Calculated properties

compound; symmetry; functional; electron effective mass [electron masses]
monoclinic palladium diphosphide; C2/c; r2SCAN; 0.21
monoclinic NaTcO(PO4); C2/c; r2SCAN; 9.10
monoclinic KMnAlO4; P2/m; r²SCAN+U; 2.50
triclinic K2GeSe2S; P-1; r²SCAN+rVV10; 1.40